Relaxed structures from a DFT study of W on Si's site at the Si core of the Frank partial of vacancy type in SiC (P63mc)

They can include metastable forms and reference structures, such as a clean host or a free molecule. Learned potentials proposed many of the starting structures, and made any amorphous part.

The defect in the dipole's cell (C360Si359W, net moment 2 μB), relaxed in r2SCAN:
720
Lattice="15.9459 -19.0004 0.0069 16.0182 19.0004 0.1043 0 0 12.3107" pbc="T T T"
Si 19.471 -8.436 0.049
C 21.249 -9.001 0.052
C 14.196 -6.485 0.05
C 19.478 -6.549 0.073
Si 15.982 -5.928 0.069
Si 21.232 -5.87 0.076
C 16.031 -4.058 0.106
C 21.247 -4.003 0.096
C 10.71 -3.705 0.068
Si 17.794 -3.438 0.112
Si 12.55 -3.335 0.104
C 8.99 2.861 0.12
Si 21.25 3.993 0.147
C 10.689 5.599 0.117
Si 7.116 5.741 0.067
C 16.012 5.927 0.124
C 21.276 5.854 0.106
Si 12.458 6.368 0.12
Si 17.772 6.569 0.116
C 7.125 7.648 0.065
C 12.468 8.245 0.098
C 17.77 8.461 0.091
Si 10.658 8.671 0.088
Si 15.993 9.073 0.092
C 10.66 10.551 0.066
C 17.876 -1.565 0.152
C 12.694 -1.51 0.188
Si 10.983 -0.871 0.237
Si 16.136 -0.936 0.163
Si 21.364 -0.915 0.153
C 16.129 0.929 0.195
Si 14.393 1.548 0.209
Si 19.543 1.55 0.225
C 14.297 3.407 0.164
C 19.495 3.421 0.158
Si 10.735 3.741 0.155
Si 16.035 4.054 0.155
C 11.045 0.917 0.296
C 21.279 0.915 0.308
Si 9.225 1.022 0.399
Si 6.355 0.232 1.222
C 4.492 -0.356 1.343
C 25.257 0.468 1.342
C 7.999 -3.314 1.405
C 2.63 -2.901 1.443
Si 4.458 -2.304 1.417
Si 0.789 0.327 1.422
C 16.783 -16.748 1.466
C 18.617 -14.199 1.519
C 13.234 -14.022 1.499
Si 15.033 -13.479 1.511
Si 20.406 -13.52 1.548
C 15.042 -11.562 1.542
C 9.729 -11.088 1.517
Si 13.286 -10.814 1.536
C 7.945 -8.381 1.5
Si 11.514 -8.141 1.538
C 6.165 -5.671 1.475
Si 7.97 -5.22 1.461
Si 24.239 -1.108 1.538
C 30.89 -0.301 1.531
Si 27.181 0.603 1.479
C 6.349 2.284 1.479
Si 2.664 2.879 1.468
C 20.4 -11.59 1.575
Si 18.607 -10.995 1.562
C 18.597 -9.096 1.582
C 13.266 -8.924 1.554
C 23.92 -8.759 1.604
Si 16.829 -8.455 1.578
Si 22.114 -8.313 1.597
C 16.843 -6.566 1.605
C 22.111 -6.445 1.613
C 11.52 -6.26 1.556
Si 18.608 -5.938 1.615
Si 13.34 -5.829 1.592
Si 23.856 -5.723 1.604
C 18.644 -4.065 1.644
C 13.399 -3.981 1.639
C 23.816 -3.903 1.608
Si 20.394 -3.407 1.644
Si 9.818 -3.009 1.61
Si 25.473 -3.01 1.603
C 29.149 -2.982 1.626
C 27.359 2.566 1.57
Si 29.189 3.047 1.575
Si 8.039 3.304 1.633
Si 23.877 3.807 1.576
C 8.028 5.213 1.619
C 23.932 5.653 1.587
Si 25.752 6.016 1.601
Si 9.777 6.09 1.648
Si 20.415 6.51 1.643
C 9.795 7.973 1.63
Si 7.979 8.365 1.608
C 15.125 8.416 1.635
C 20.418 8.393 1.621
Si 23.993 8.73 1.607
Si 13.33 8.931 1.632
Si 18.656 9.077 1.625
C 13.321 10.829 1.61
C 18.642 10.976 1.606
Si 11.511 11.28 1.606
Si 22.202 11.419 1.601
Si 16.858 11.63 1.604
C 11.496 13.189 1.594
C 16.842 13.553 1.583
Si 13.221 14.054 1.59
Si 18.639 14.174 1.575
Si 14.99 16.75 1.559
Si 15.183 -3.417 1.651
C 15.28 -1.554 1.699
C 20.494 -1.545 1.685
Si 13.553 -0.916 1.725
Si 18.735 -0.938 1.695
Si 16.962 1.561 1.734
C 11.682 3.318 1.706
C 16.898 3.437 1.697
C 22.093 3.362 1.69
Si 13.412 3.986 1.698
Si 18.643 4.055 1.692
C 13.373 5.836 1.664
C 18.642 5.931 1.659
Si 15.127 6.531 1.659
C 9.952 -1.179 1.805
C 13.571 0.925 1.758
C 18.699 0.927 1.753
Si 11.831 1.504 1.809
Si 22.169 1.517 1.886
C 8.766 -0.069 2.046
C 7.283 -0.558 2.61
Si 24.476 1.28 2.831
Si 7.181 -2.507 2.899
Si 3.566 0.307 2.915
C 14.038 -16.686 3
Si 15.872 -16.094 3.011
C 15.912 -14.169 3.045
Si 12.381 -13.286 3.044
Si 8.847 -7.843 3.039
C 8.833 -5.945 3.018
Si 5.313 -4.945 3.006
C 5.347 -3.001 2.966
C 1.718 -0.323 2.951
C 28.055 -0.26 3.028
C 3.586 2.238 2.998
Si 5.404 2.907 3.026
Si 17.712 -13.555 3.061
C 17.716 -11.636 3.093
C 12.383 -11.375 3.07
Si 15.942 -10.966 3.087
Si 21.262 -10.889 3.123
Si 10.636 -10.561 3.06
C 15.935 -9.071 3.109
C 21.249 -9.001 3.131
C 10.6 -8.67 3.07
Si 14.178 -8.362 3.101
Si 19.471 -8.436 3.128
Si 24.796 -8.051 3.142
C 14.196 -6.485 3.128
C 24.796 -6.179 3.14
Si 15.982 -5.928 3.147
Si 10.662 -5.568 3.095
Si 26.52 -5.285 3.136
C 10.71 -3.705 3.145
C 26.486 -3.357 3.133
Si 22.979 -3.32 3.143
Si 28.15 -2.348 3.114
C 23.158 -1.423 3.11
Si 29.957 0.358 3.067
C 24.697 3.099 3.094
Si 26.54 3.348 3.115
C 5.382 4.869 3.08
C 26.598 5.264 3.137
Si 7.116 5.741 3.145
Si 23.074 6.335 3.138
C 7.124 7.648 3.144
C 23.076 8.21 3.145
C 10.661 10.551 3.146
C 21.304 10.85 3.143
C 15.977 10.975 3.148
Si 14.177 11.538 3.147
Si 19.538 11.587 3.141
C 14.153 13.474 3.132
C 19.529 13.508 3.119
Si 15.931 14.183 3.12
C 15.916 16.116 3.103
Si 17.734 16.751 3.086
C 19.478 -6.549 3.151
Si 21.231 -5.869 3.155
C 16.031 -4.058 3.184
C 21.244 -4.003 3.178
Si 17.794 -3.438 3.19
Si 12.55 -3.335 3.182
C 17.876 -1.565 3.23
Si 16.136 -0.936 3.24
Si 21.362 -0.914 3.23
C 8.99 2.861 3.198
C 14.297 3.407 3.242
C 19.494 3.422 3.235
Si 10.735 3.741 3.233
Si 21.249 3.993 3.225
Si 16.035 4.054 3.232
C 10.689 5.599 3.195
C 16.012 5.927 3.202
C 21.276 5.854 3.184
Si 12.458 6.368 3.198
Si 17.772 6.569 3.194
C 12.468 8.246 3.176
C 17.77 8.461 3.169
Si 10.658 8.671 3.166
Si 21.321 8.96 3.156
Si 15.993 9.073 3.169
C 12.694 -1.51 3.266
Si 10.983 -0.871 3.315
C 16.129 0.929 3.273
Si 14.393 1.548 3.287
Si 19.542 1.551 3.302
C 11.046 0.917 3.373
C 21.278 0.916 3.384
Si 9.225 1.022 3.477
Si 6.355 0.232 4.3
C 4.492 -0.356 4.421
C 25.256 0.462 4.421
C 16.78 -16.752 4.544
Si 7.971 -5.22 4.539
C 8 -3.314 4.483
C 2.632 -2.901 4.522
Si 4.459 -2.304 4.495
Si 0.787 0.325 4.499
Si 2.662 2.878 4.545
C 18.616 -14.2 4.597
C 13.231 -14.032 4.576
Si 15.03 -13.484 4.589
Si 20.405 -13.52 4.625
C 15.04 -11.566 4.619
C 9.729 -11.089 4.595
Si 18.606 -10.997 4.64
Si 13.285 -10.816 4.613
C 13.265 -8.925 4.632
C 7.945 -8.381 4.578
Si 11.514 -8.141 4.616
C 11.52 -6.26 4.634
C 6.166 -5.671 4.553
Si 24.23 -1.106 4.616
C 30.889 -0.306 4.61
Si 27.183 0.537 4.551
C 6.349 2.284 4.556
C 27.362 2.529 4.637
Si 29.185 3.031 4.65
Si 14.972 16.754 4.631
C 20.399 -11.591 4.652
C 18.596 -9.097 4.66
C 23.922 -8.754 4.68
Si 16.829 -8.455 4.655
Si 22.116 -8.31 4.675
C 16.843 -6.567 4.683
C 22.115 -6.442 4.689
Si 18.608 -5.937 4.693
Si 13.34 -5.829 4.669
Si 23.863 -5.717 4.68
C 18.643 -4.064 4.723
C 13.399 -3.981 4.717
C 23.839 -3.896 4.678
Si 15.183 -3.417 4.729
Si 20.392 -3.406 4.723
Si 9.818 -3.009 4.687
Si 25.493 -2.986 4.672
C 29.109 -2.939 4.653
Si 8.039 3.304 4.71
Si 23.877 3.805 4.654
C 8.028 5.213 4.697
C 23.931 5.653 4.665
C 13.373 5.836 4.742
C 18.642 5.931 4.736
Si 25.752 6.015 4.679
Si 9.776 6.09 4.726
Si 15.127 6.532 4.737
Si 20.415 6.51 4.721
C 9.795 7.973 4.708
Si 7.98 8.367 4.684
C 15.124 8.418 4.713
C 20.418 8.393 4.699
Si 23.993 8.73 4.685
Si 13.329 8.933 4.71
Si 18.656 9.077 4.703
C 13.319 10.831 4.688
C 18.642 10.976 4.684
Si 11.51 11.288 4.682
Si 22.202 11.419 4.679
Si 16.859 11.63 4.682
C 11.496 13.203 4.67
C 16.843 13.553 4.661
Si 13.217 14.078 4.66
Si 18.64 14.174 4.654
C 15.28 -1.553 4.777
C 20.493 -1.545 4.763
Si 13.553 -0.916 4.803
Si 18.734 -0.937 4.773
C 13.572 0.925 4.836
C 18.699 0.927 4.831
Si 16.962 1.561 4.811
C 11.682 3.318 4.784
C 16.898 3.437 4.775
C 22.093 3.362 4.768
Si 13.412 3.986 4.776
Si 18.643 4.055 4.77
C 9.952 -1.179 4.883
Si 11.831 1.504 4.887
Si 22.169 1.516 4.961
C 8.766 -0.069 5.124
C 7.283 -0.557 5.688
Si 24.478 1.278 5.907
C 5.349 -3.001 6.044
Si 7.182 -2.507 5.977
C 1.716 -0.324 6.029
Si 3.565 0.306 5.993
C 14.038 -16.689 6.079
Si 15.871 -16.096 6.089
C 15.911 -14.17 6.123
Si 17.711 -13.555 6.139
Si 12.38 -13.291 6.12
C 12.382 -11.377 6.147
Si 10.636 -10.56 6.136
C 10.6 -8.67 6.148
Si 8.847 -7.843 6.117
C 8.833 -5.945 6.096
Si 5.314 -4.945 6.084
C 28.056 -0.267 6.113
Si 29.958 0.357 6.147
C 3.585 2.237 6.075
Si 5.403 2.907 6.104
C 17.715 -11.637 6.171
Si 15.941 -10.967 6.164
Si 21.262 -10.888 6.2
C 15.934 -9.072 6.186
C 21.25 -9 6.208
Si 14.178 -8.362 6.178
Si 19.472 -8.436 6.205
Si 24.797 -8.048 6.219
C 14.196 -6.485 6.206
C 19.479 -6.548 6.228
C 24.798 -6.176 6.217
Si 15.981 -5.928 6.224
Si 21.234 -5.868 6.231
Si 10.662 -5.568 6.172
Si 26.521 -5.277 6.214
C 10.71 -3.705 6.223
Si 22.988 -3.32 6.215
C 26.491 -3.345 6.207
Si 28.154 -2.336 6.177
C 23.158 -1.423 6.189
C 24.697 3.097 6.17
Si 26.542 3.333 6.185
C 5.381 4.869 6.157
C 26.599 5.256 6.211
Si 7.116 5.742 6.222
Si 23.073 6.335 6.215
C 7.125 7.649 6.221
C 23.076 8.21 6.222
C 17.769 8.462 6.247
Si 10.658 8.673 6.243
Si 21.321 8.96 6.233
Si 15.992 9.074 6.247
C 10.661 10.555 6.222
C 21.304 10.85 6.22
C 15.975 10.978 6.225
Si 14.174 11.545 6.221
Si 19.539 11.588 6.219
C 14.148 13.488 6.201
C 19.53 13.508 6.196
Si 15.929 14.185 6.195
C 15.903 16.116 6.172
Si 17.729 16.751 6.16
C 16.03 -4.058 6.262
C 21.25 -4.002 6.252
Si 17.793 -3.438 6.267
Si 12.55 -3.335 6.26
C 17.876 -1.565 6.308
C 12.694 -1.51 6.343
Si 16.136 -0.935 6.318
Si 21.361 -0.914 6.308
C 8.99 2.861 6.275
C 14.297 3.407 6.32
C 19.494 3.422 6.313
Si 10.735 3.741 6.311
Si 21.249 3.993 6.302
Si 16.035 4.054 6.31
C 10.689 5.599 6.273
C 16.012 5.927 6.28
C 21.276 5.854 6.261
Si 12.458 6.368 6.276
Si 17.771 6.57 6.272
C 12.467 8.246 6.253
Si 10.983 -0.871 6.392
C 16.129 0.929 6.351
Si 14.393 1.548 6.365
Si 19.543 1.551 6.38
C 11.046 0.917 6.451
C 21.28 0.916 6.462
Si 9.225 1.022 6.554
Si 6.356 0.232 7.377
C 4.493 -0.356 7.498
C 25.257 0.463 7.498
C 16.78 -16.751 7.622
C 6.166 -5.671 7.631
Si 7.971 -5.22 7.617
C 8 -3.314 7.561
C 2.632 -2.901 7.595
Si 4.459 -2.304 7.57
Si 0.788 0.325 7.577
Si 27.183 0.539 7.629
C 6.349 2.284 7.634
Si 2.663 2.878 7.623
C 18.616 -14.2 7.674
C 13.231 -14.031 7.654
Si 15.03 -13.484 7.667
Si 20.405 -13.52 7.702
C 15.04 -11.566 7.697
C 20.399 -11.591 7.729
C 9.729 -11.088 7.671
Si 18.606 -10.997 7.717
Si 13.285 -10.816 7.69
C 18.596 -9.097 7.736
C 13.265 -8.925 7.709
Si 16.829 -8.455 7.732
C 7.945 -8.381 7.655
Si 11.514 -8.141 7.693
C 11.52 -6.26 7.712
Si 13.34 -5.829 7.747
Si 25.493 -2.985 7.748
C 29.109 -2.936 7.711
Si 24.231 -1.105 7.695
C 30.89 -0.305 7.689
C 27.363 2.531 7.713
Si 29.185 3.032 7.727
Si 23.876 3.807 7.73
C 23.931 5.654 7.741
C 11.496 13.204 7.745
C 16.843 13.554 7.737
Si 13.217 14.08 7.736
Si 18.64 14.174 7.73
Si 14.973 16.755 7.706
C 23.922 -8.754 7.757
Si 22.116 -8.31 7.752
C 16.843 -6.567 7.759
C 22.116 -6.442 7.767
Si 18.608 -5.937 7.77
Si 23.863 -5.717 7.757
C 18.644 -4.064 7.798
C 13.399 -3.981 7.795
C 23.839 -3.896 7.753
Si 15.183 -3.417 7.806
Si 20.393 -3.406 7.797
Si 9.818 -3.009 7.765
C 20.494 -1.544 7.841
Si 8.039 3.304 7.788
C 22.093 3.363 7.845
Si 18.643 4.055 7.847
C 8.028 5.213 7.774
C 13.373 5.836 7.819
C 18.642 5.931 7.814
Si 25.751 6.016 7.752
Si 9.776 6.09 7.803
Si 15.127 6.532 7.815
Si 20.415 6.511 7.798
C 9.795 7.974 7.784
Si 7.98 8.368 7.761
C 15.124 8.418 7.79
C 20.418 8.393 7.776
Si 23.993 8.731 7.762
Si 13.329 8.933 7.787
Si 18.655 9.077 7.781
C 13.319 10.832 7.763
C 18.642 10.976 7.761
Si 11.51 11.289 7.758
Si 22.202 11.42 7.757
Si 16.859 11.631 7.759
C 15.28 -1.553 7.855
Si 13.553 -0.916 7.881
Si 18.735 -0.938 7.851
C 13.572 0.925 7.914
C 18.7 0.927 7.909
Si 16.962 1.561 7.889
C 11.682 3.318 7.862
C 16.898 3.437 7.852
Si 13.412 3.986 7.853
C 9.952 -1.179 7.96
Si 11.831 1.504 7.965
Si 22.169 1.517 8.039
C 8.766 -0.069 8.201
C 7.283 -0.557 8.765
Si 24.479 1.282 8.983
C 5.347 -3.001 9.121
Si 7.181 -2.507 9.054
C 1.719 -0.322 9.106
Si 3.567 0.307 9.07
C 14.039 -16.685 9.158
Si 15.873 -16.094 9.167
C 15.912 -14.168 9.201
Si 17.712 -13.554 9.216
Si 12.381 -13.285 9.196
C 17.716 -11.635 9.248
C 12.383 -11.374 9.224
Si 15.942 -10.965 9.241
Si 10.636 -10.56 9.213
C 10.6 -8.67 9.225
Si 8.847 -7.843 9.194
C 8.833 -5.945 9.173
Si 5.313 -4.945 9.162
Si 28.149 -2.34 9.238
C 28.055 -0.255 9.195
Si 29.958 0.36 9.226
C 3.586 2.238 9.153
Si 5.404 2.907 9.181
C 24.698 3.102 9.246
C 5.382 4.869 9.234
C 15.917 16.117 9.241
Si 17.735 16.752 9.234
Si 21.263 -10.889 9.277
C 15.935 -9.071 9.263
C 21.25 -9.001 9.284
Si 14.178 -8.362 9.256
Si 19.471 -8.436 9.282
Si 24.796 -8.05 9.297
C 14.196 -6.485 9.283
C 19.478 -6.548 9.305
C 24.797 -6.178 9.295
Si 15.982 -5.928 9.302
Si 21.232 -5.869 9.308
Si 10.662 -5.568 9.25
Si 26.521 -5.283 9.292
C 16.031 -4.058 9.339
C 21.245 -4.002 9.326
C 10.71 -3.705 9.301
Si 17.794 -3.438 9.344
C 26.488 -3.354 9.283
Si 12.55 -3.335 9.338
Si 22.981 -3.32 9.288
C 23.16 -1.423 9.268
Si 26.54 3.352 9.255
C 26.598 5.267 9.284
C 10.689 5.599 9.35
Si 7.116 5.741 9.299
C 21.276 5.854 9.339
Si 23.074 6.336 9.293
Si 17.772 6.57 9.349
C 7.124 7.648 9.297
C 12.468 8.246 9.331
C 23.076 8.21 9.3
C 17.77 8.462 9.324
Si 10.658 8.672 9.32
Si 21.321 8.96 9.311
Si 15.993 9.073 9.324
C 10.661 10.552 9.298
C 21.304 10.85 9.298
C 15.976 10.976 9.302
Si 14.176 11.54 9.295
Si 19.538 11.588 9.296
C 14.152 13.478 9.272
C 19.529 13.508 9.274
Si 15.931 14.185 9.271
C 17.876 -1.565 9.385
C 12.694 -1.51 9.421
Si 16.136 -0.936 9.396
Si 21.363 -0.914 9.387
C 16.129 0.929 9.428
Si 14.393 1.548 9.442
C 8.99 2.861 9.353
C 14.297 3.407 9.397
C 19.495 3.422 9.391
Si 10.735 3.741 9.388
Si 21.25 3.993 9.38
Si 16.035 4.054 9.388
C 16.012 5.927 9.357
Si 12.458 6.368 9.353
Si 10.983 -0.871 9.47
C 11.045 0.917 9.529
C 21.281 0.916 9.54
Si 19.543 1.551 9.458
Si 9.225 1.022 9.632
Si 6.355 0.232 10.455
C 7.999 -3.314 10.638
Si 4.458 -2.304 10.649
C 4.493 -0.356 10.576
C 25.257 0.471 10.575
C 16.784 -16.748 10.7
C 13.234 -14.021 10.73
Si 15.033 -13.478 10.744
C 9.729 -11.088 10.749
C 7.944 -8.38 10.733
C 6.165 -5.671 10.708
Si 7.97 -5.22 10.694
C 29.151 -2.968 10.74
C 2.63 -2.901 10.675
Si 0.79 0.328 10.654
Si 27.182 0.606 10.695
C 6.349 2.284 10.712
Si 2.665 2.88 10.7
C 18.617 -14.199 10.752
Si 20.406 -13.519 10.78
C 15.042 -11.562 10.775
C 20.4 -11.59 10.807
Si 18.607 -10.995 10.794
Si 13.286 -10.814 10.768
C 18.597 -9.096 10.814
C 13.266 -8.924 10.787
C 23.92 -8.759 10.833
Si 16.829 -8.455 10.81
Si 22.115 -8.313 10.829
Si 11.514 -8.141 10.771
C 16.843 -6.566 10.837
C 22.111 -6.444 10.843
C 11.52 -6.26 10.789
Si 18.609 -5.937 10.848
Si 13.34 -5.829 10.825
Si 23.857 -5.722 10.834
C 23.819 -3.901 10.824
Si 9.818 -3.009 10.843
Si 25.478 -3.008 10.822
Si 24.24 -1.106 10.774
C 30.894 -0.299 10.768
C 27.36 2.57 10.777
Si 29.189 3.049 10.802
Si 23.878 3.807 10.808
C 23.932 5.654 10.82
Si 25.752 6.017 10.83
Si 7.979 8.365 10.838
Si 23.993 8.731 10.84
C 13.321 10.83 10.841
C 18.642 10.976 10.839
Si 11.51 11.281 10.834
Si 22.202 11.42 10.834
Si 16.858 11.63 10.837
C 11.495 13.192 10.822
C 16.842 13.553 10.815
Si 13.22 14.057 10.81
Si 18.639 14.174 10.808
Si 14.996 16.754 10.779
C 18.645 -4.065 10.877
C 13.399 -3.981 10.872
Si 15.183 -3.417 10.884
Si 20.394 -3.406 10.876
C 15.28 -1.554 10.932
C 20.495 -1.545 10.919
Si 18.735 -0.938 10.929
Si 8.039 3.304 10.865
C 11.682 3.318 10.939
C 16.899 3.437 10.93
C 22.094 3.363 10.923
Si 13.412 3.986 10.931
Si 18.644 4.055 10.925
C 8.028 5.213 10.851
C 13.373 5.836 10.897
C 18.642 5.931 10.892
Si 9.777 6.09 10.88
Si 15.127 6.531 10.892
Si 20.415 6.511 10.876
C 9.795 7.973 10.862
C 15.125 8.417 10.868
C 20.418 8.393 10.854
Si 13.33 8.932 10.865
Si 18.656 9.077 10.858
C 9.952 -1.179 11.038
Si 13.553 -0.916 10.958
C 13.571 0.925 10.991
C 18.7 0.927 10.987
Si 11.831 1.504 11.042
Si 16.962 1.561 10.967
Si 22.169 1.518 11.119
C 8.766 -0.069 11.279
C 7.283 -0.557 11.843
Si 7.181 -2.507 12.132
Si 3.566 0.307 12.148
Si 24.477 1.283 12.063
C 14.054 -16.655 12.234
Si 15.881 -16.08 12.244
Si 5.313 -4.945 12.239
C 5.347 -3.001 12.199
C 1.718 -0.323 12.184
C 3.586 2.238 12.231
C 15.918 -14.159 12.278
Si 17.715 -13.55 12.294
Si 12.382 -13.283 12.275
C 17.718 -11.633 12.326
C 12.383 -11.373 12.302
Si 15.943 -10.964 12.32
Si 10.636 -10.56 12.292
C 15.935 -9.07 12.342
C 10.6 -8.67 12.303
Si 14.178 -8.361 12.334
Si 8.847 -7.843 12.272
C 8.833 -5.945 12.251
Si 10.662 -5.568 12.328
W 28.104 -2.215 12.332
C 23.162 -1.424 12.344
C 28.063 -0.077 12.26
Si 29.974 0.406 12.301
Si 5.404 2.907 12.259
C 24.699 3.102 12.325
Si 26.54 3.352 12.34
C 5.382 4.869 12.312
C 15.91 16.114 12.328
Si 17.732 16.751 12.316
Si 21.263 -10.889 12.355
Si 24.79 -8.06 12.375
C 24.783 -6.196 12.373
Si 26.5 -5.322 12.371
C 26.404 -3.442 12.368
Si 22.984 -3.321 12.371
C 26.6 5.266 12.366
Si 23.074 6.335 12.371
C 23.076 8.21 12.378
Si 21.321 8.96 12.389
C 21.304 10.85 12.376
C 15.976 10.975 12.38
Si 14.176 11.539 12.376
Si 19.538 11.588 12.374
C 14.149 13.48 12.357
C 19.529 13.508 12.352
Si 15.929 14.183 12.351
